DFT results

| Compound | Space group | Case | Method | Remark | Result |
|---|---|---|---|---|---|
| NdSO$_{5}$H | P2$_{1}$/c, #14 | H vacancy defect (Vac$_{\mathrm{H}}$) | HSE06 | 4f levels left out | donor level (1+/0) above E$_{v}$ 1.37 eV; donor level (1+/0) below E$_{c}$ 6.01 eV; acceptor level (0/1-) above E$_{v}$ 2.28 eV; acceptor level (0/1-) below E$_{c}$ 5.10 eV |
| chalcopyrite AgGaSe2 | - | substitutional Tm impurity at the Ag site | r2SCAN with HSE06 band edges | further charges may be stable; 4f levels left out | double donor level (2+/1+) above E$_{v}$ 1.34 eV; double donor level (2+/1+) below E$_{c}$ 0.06 eV; donor level (1+/0) above E$_{v}$ 1.39 eV; donor level (1+/0) below E$_{c}$ 0.01 eV |
| HfLi$_{2}$F$_{6}$ | P$\bar{3}$1m, #162 | native Hf interstitial (Hf$_{\mathrm{i}}$) | r2SCAN with HSE06 band edges | - | number of unpaired electrons in the +4 charge state 0.00; number of unpaired electrons in the +3 charge state 1; number of unpaired electrons in the +2 charge state 0.00; number of unpaired electrons in the +1 charge state 1; number of unpaired electrons in the 0 charge state 2; number of unpaired electrons in the -1 charge state 1 |
| zinc-blende ZnS | F$\bar{4}$3m, #216 | H interstitial complexed with an Ag-on-Zn substitution (H$_{\mathrm{i}}$–Ag$_{\mathrm{Zn}}$) | HSE06 | - | E$_{b}$ for Fermi level at the valence band maximum (positive if bound) 0.57 eV; E$_{b}$ for Fermi level in the middle of the gap (positive if bound) 1.12 eV; E$_{b}$ for Fermi level at the conduction band minimum (positive if bound) -0.49 eV; E$_{b}$ for neutral defects (positive if bound) 3.25 eV |
| wurtzite BeSe | P63mc | Mn on Be's site | r2SCAN with HSE06 band edges | further charges may be stable | number of unpaired electrons in the 0 charge state 5; number of unpaired electrons in the -1 charge state 4 |
| orthorhombic CaH$_{2}$ | - | Fe-on-Ca substitution (Fe$_{\mathrm{Ca}}$) | r2SCAN with HSE06 band edges | further charges may be stable | acceptor level (0/1-) above E$_{v}$ 2.89 eV; acceptor level (0/1-) below E$_{c}$ 1.17 eV |
| MoCoBa$_{2}$O$_{6}$ (100) | Fm$\bar{3}$m, #225 | outermost layer O, subsurface 2 Ba, from the bulk band edges | r2SCAN+U | - | conduction band minimum below the vacuum level 1.45 eV |
| CoC$_{8}$O$_{4}$F$_{4}$·4H$_{2}$O (1$\bar{1}$0) | P$\bar{1}$, #2 | outermost layer H, subsurface OH, half a plane of O, H and F | r2SCAN+U+rVV10 | - | tensile surface stress τ averaged over in-plane directions 0.1 N/m |
| orthorhombic Ca$_{2}$Ge (001) | - | outermost layer Ca, subsurface Ge, from the bulk band edges | r²SCAN | - | conduction band minimum below the vacuum level 2.00 eV |
| CuAgGeSe$_{3}$ | Cc, #9 | Al-on-Ge substitution (Al$_{\mathrm{Ge}}$) | HSE06 | - | acceptor level (0/1-) above E$_{v}$ 0.16 eV; acceptor level (0/1-) below E$_{c}$ 0.29 eV |
| CaZrSi2O7 | C2 | Tm on Ca's site | r2SCAN with HSE06 band edges | further charges may be stable | full width at half maximum of the emission band at room temperature for hole capture at charge 0 0.75 eV |
| S$_{0.071}$Sn$_{0.929}$O$_{2}$ | P4$_{2}$/mnm, #136 | substitutionally disordered alloy | r²SCAN | - | average Sn–O bond length 2.07 Å; average S–O bond length 2.07 Å |
| rock-salt YAs | Fm$\bar{3}$m, #225 | dilute Mo impurity | r²SCAN | it replaces Y; with a chemical potential of -3.63 eV for the replaced atom | E$_{sol}$ relative to the pure solute element 0.95 eV |
| Ti3SiN | Cmcm | dilute Cu solute | r²SCAN | it replaces Si | ΔH$_{sol}$ at saturation 0.05 eV; misfit volume ΔV 0.8 Å³ per solute atom |
| TeO2 | Fdd2 | self-trapped hole | r²SCAN | - | trapping energy 0.46 eV; E$_{t}$ − E$_{v}$ 1.45 eV; strain energy of the distorted lattice 0.99 eV; migration barrier 0.25 eV |
| OI-HfO$_{2}$ | - | hole self-trapping | r²SCAN | - | trapping energy 0.63 eV; E$_{t}$ − E$_{v}$ 1.72 eV; strain energy of the distorted lattice 1.09 eV; migration barrier 0.07 eV |
| AlAg$_{5}$Pd$_{2}$ | Pbam, #55 | - | r²SCAN | - | heat of formation -0.21 eV per atom |
| ZnSb$_{2}$O$_{4}$ | P4$_{2}$/mbc, #135 | Sn-on-Sb substitution (Sn$_{\mathrm{Sb}}$) | HSE06 | - | donor level (1+/0) above E$_{v}$ 0.96 eV; donor level (1+/0) below E$_{c}$ 2.67 eV; acceptor level (0/1-) above E$_{v}$ 1.32 eV; acceptor level (0/1-) below E$_{c}$ 2.31 eV |
| LaSe$_{2}$ | P2$_{1}$/c, #14 | F-on-Se substitution (F$_{\mathrm{Se}}$), site 4e, (x, y, z) = (0.5, 0.68, 0.38), μ limit with the lowest defect E$_{form}$ | r2SCAN+rVV10 with HSE06 band edges | further charges may be stable | E$_{form}$ (E$_{F}$ at midgap) 1.04 eV |
| GaSe$_{0.5}$Te$_{0.5}$ | P6$_{3}$/mmc, #194 | substitutionally disordered alloy | r2SCAN+rVV10 | - | V/N 27.7 Å3/atom |
| SrCa3Al8 | R3m | (01-12) surface, ending in half a plane of Al over SrCa | r²SCAN | - | workfunction 2.59 eV |
| SnSrO$_{2}$ (001) | Pmmn, #59 | outermost layer Sn, subsurface 2 O | r2SCAN+rVV10 | - | computed band gap at the surface 1.11 eV |
| ordered Cd$_{0.2}$Zn$_{0.8}$Se | I$\bar{4}$m2, #119 | F-on-Se substitution (F$_{\mathrm{Se}}$), growth environment most conducive to this defect, lattice site 2c (0, 0.5, 0.25) | r2SCAN with HSE06 band edges | - | defect formation energy of the +1 charge state for E$_{F}$ at the valence band edge -0.06 eV; defect formation energy of the -1 charge state for E$_{F}$ at the valence band edge 3.80 eV |
| RuYO$_{4}$ (10$\bar{1}$) | P2$_{1}$/c, #14 | outermost layer Y, subsurface RuO | r²SCAN | - | surface energy σ 1.47 J/m2 |